Calculated properties

Ti2GeO6 (space group C222, #21) by PBEsol => crystallographic density D_x 2.594 g/cm3, average distance from each atom to its closest neighbor 1.770 Å, lattice parameter a 5.659 Å, cell parameter along the b axis 9.686 Å, unit-cell parameter c 6.174 Å, mean separation ⟨d⟩ between titanium and its 4 closest neighbors 1.804 Å